DFT results

Co(tmeda)Cl2 adsorbed on Co/Si-terminated CoSi(100) precovered with 3.8 I per nm², 1.56 nm² cell, tmeda: tetramethylethylenediamine by optB88-vdW//rev-vdW-DF2 (remark: the same calculation in rev-vdW-DF2 missed its lab check on clean surfaces; the search may have missed a lower arrangement of the layer; it binds differently on the clean surface) => ΔΔE_ads vs. clean surface (positive = weaker binding) 0.96 eV
Ge4Se3S (space group P-1), Au on Ge's site, an ordered alloy, on the 2i site with 1 S + 2 Se neighbours at a mean 2.53 Å by DD-RSH-CAM (remark: this charge state isn't settled) => Au–S nearest-neighbour bond length for charge +1 2.38 Å, Δr(Au) from the lattice site, q = +1 0.83 Å
the aqueous cleavage of the Sc-N bond of Sc(OH)F(H2O)-NHSc(OH)2(H2O) (a cluster model of ScN) by H2O2 (keeping its O-O bond), 3 further explicit waters, etchant at 1 mol/L, an alternative to the lowest path found, a path on which the metal first binds the new group by ωB97M-V/C-PCM//B3LYP-D4 (remark: this method missed its lab check; the metal has fewer neighbors than in many solids, so may react far more easily than its film; the metal may hold too few waters; ωB97M-V's barriers on metals are below measured ones; forms with a further bridge, which can be much lower, were left out) => largest free energy barrier at 25 °C measured from the reactants or any preceding minimum 60.9 kJ mol⁻¹
hafnium (space group P63/mmc, no. 194), Cl–vacancy complex, Cl in 5-fold Hf coordination by PBEsol on rescaled r²SCAN geometries (remark: not checked against measurements) => interstitial Cl–vacancy binding energy without zero-point correction (positive = attractive) 1.07 eV, Cl–vacancy binding energy (relative to interstitial Cl, positive for attraction, with r2SCAN ZPE correction) 1.09 eV
step Ir(CH2CHCH2)(CO)3* + O* → Ir(CH2CCH2)(CO)3* + OH* on Ir(211) with a preadsorbed O coverage of 7.7 nm⁻², 1.82 nm² surface supercell by harmonic transition-state theory on r²SCAN+rVV10//rev-vdW-DF2 (remark: the same calculation in rev-vdW-DF2 missed its lab check on clean surfaces' barriers; an adsorbed state may be short-lived; it may split as it lands; the barrier may be too high, as the path starts above the reactants' lowest state; may be too fast, as any rise to the separated fragments isn't counted) => log10 k_fwd (s⁻¹ per site, unit coverages) at 200 °C -4.9, log10 k_fwd (s⁻¹ per site, unit coverages) at 300 °C -1.9, log10 k_fwd (s⁻¹ per site, unit coverages) at 400 °C 0.2
amorphous In-Ga-Zn oxide (In:Ga:Zn = 5:1:3), O atom (neighbours Zn at 1.92 Å (which has 5 O), In at 2.12 Å (5 O), Zn at 2.13 Å (4 O), In at 2.17 Å (6 O); 2.51 Å from the defect) at interstitial H (charge -1; as H on metal; nearest metals Zn at 1.7 Å, In at 1.9 Å, In at 2.7 Å, In at 3.3 Å and Ga at 3.3 Å) by r²SCAN ΔSCF (remark: not checked against measurements; a learned potential made the glass; usually not the lowest form at this charge; without the cell's charged background, about 0.2 eV higher per unit of positive charge) => O 1s XPS binding energy shift vs. the mean over O atoms in the defect-free film -0.65 eV
m-WO3(001), clean surface, ligand transfer O* + SO2Cl2 → O-SO2Cl* + Cl*, which hands Cl to a top W atom (originally bonded to 5 O), surface unit cell of 1.08 nm² by RPBE//r²SCAN+rVV10 (remark: not checked against measurements) => adsorption energy of the reactant in the initial state, negative when bound 0.33 eV, energy change from the separated reactants to the product 0.87 eV
otherwise chlorine-terminated Ge(001) 2x1 surface, reaction Si3H8(g) → Si2H5* + SiH3* (dissociative adsorption) at the two atoms of one dimer (bare Ge and bare Ge), surface cell area 2.56 nm² by RPBE//r²SCAN+rVV10 (remark: not checked against measurements; one fragment hasn't reached its own site; other bonds change too) => energy change on going from the separated reactants to the product 0.85 eV
a shorted capacitor of polar (Pca21) Hf0.5Zr0.5O2 (111) between Rh(111) electrodes, 6 cation planes thick, ordered alloy, fcc Rh strained to fit the film, abrupt single-domain model, polarization counted from cubic fluorite, with 1/2 O added for each outermost cation at its top interface, polarized away from the top interface by PBEsol with a finer k-mesh on r²SCAN+rVV10 geometries (remark: not checked against measurements; includes any change in the interface's reconstruction) => uncorrected change in energy on oxygen uptake by the stoichiometric interface, with O2 at 0 K as reference -1.74 eV per O added
wurtzite aluminum nitride, Al-site Y next to Al-site Ge, charge +1, atom: N with 1 Ge at 1.84 Å, 2 Al at 1.88 to 1.90 Å and 1 Y at 2.19 Å, 1.8 Å from the defect by PBEsol ΔSCF on r²SCAN geometries (remark: such values missed their lab check) => binding-energy shift of the N 1s photoemission peak from its position in the defect-free material 0.68 eV
amorphous InGaZnO4, O atom (bonded to 2 In and 1 Ga; 2.96 Å from the defect) at an O vacancy with one H 3.5 Å away (charge -1; as H on metal; the missing O was bonded to 3 In and 1 Zn; the metals nearest to the vacant site are Zn at 1.5 Å, Zn at 1.7 Å, Zn at 1.8 Å, Zn at 2.4 Å and Zn at 3.2 Å) by r²SCAN (remark: not checked against measurements; a learned potential made the glass; metals trap two of the electrons, and in HSE06 such forms are almost never as stable as charge +1; includes a lasting rearrangement of the glass; without the cell's charged background, about 0.2 eV higher per unit of positive charge; with the core hole its sign may differ) => initial-state O 1s core-level binding energy shift relative to the O average in the defect-free film 0.12 eV, defect-induced initial-state shift in the O 1s binding energy of the same atom 0.29 eV
LaF3(0001), reaction La* + 3 F* + NH3(g) → La vacancy + LaF2(NH2)(g) + HF(g) at a top La atom (originally bonded to 9 F), surface unit cell of 1.33 nm² by ωB97M-V//r²SCAN+rVV10 (remark: r2SCAN+rVV10 missed its lab check on which materials etch) => overall energy of reaction per atom etched 8.03 eV
Si3H8* on Si-terminated C54-TiSi2(111) with 1.7 preadsorbed C6H6* per nm², 1.82 nm² surface supercell by r²SCAN+rVV10//rev-vdW-DF2 (remark: the same calculation in rev-vdW-DF2 missed its lab check on clean surfaces; a pose with a barely broken bond is lower; an adsorbed state may be short-lived; it may split as it lands) => ΔE_ads (negative for stable adsorption) -0.55 eV
atomic H on PtSi(011) (axes b < a < c, Si-terminated) precovered with 3.8 CH2CHCH2 per square nanometre, 1.58 nm² surface supercell by optB88-vdW//rev-vdW-DF2 (remark: the same calculation in rev-vdW-DF2 missed its lab check on clean surfaces) => energy of formation from H2(g) -0.39 eV, ΔΔE_ads vs. clean surface (positive = weaker binding) 0.24 eV
amorphous Ga-Zn oxide (Ga:Zn = 1:5), Zn atom (bonded to 4 O at 1.96 to 2.05 Å), defect-free, quenched sample 5 by LAK on r²SCAN geometries (remark: such values missed their lab check; a learned potential made the glass) => nuclear quadrupole coupling constant C_Q of ⁶⁷Zn 19.4 MHz
rutile germania (space group P42/mnm, no. 136), H interstitial defect next to Ge-site As, charge 0, C1 symmetry, local vibrational mode: the 2nd highest of 2, a bend or wag of H across its bond to O by RPBE at r²SCAN's lattice => harm. freq. 1282 cm⁻¹